Computed values

compound; symmetry; method; calculated bandgap [eV]
monoclinic TlLa2ScO6 (thallium lanthanum scandium oxide); P2_1/c; DFT-HSE06; 4.21